Computed values

Compound & Space group & Functional & Remark & Energy relative to the composition-weighted average of MgZn3SeTe3 and MgHg3SeTe3 in their Pmm2 forms [meV atom⁻¹] \\
\hline
Hg2MgSeTe3Zn & Pmm2, #25 & HSEsol & doubtful: it includes the strain energy of another functional's geometry & 5.973 \\
MgZn2HgSeTe3 & Pm & HSEsol & doubtful: it includes the strain energy of another functional's geometry & 3.466 \\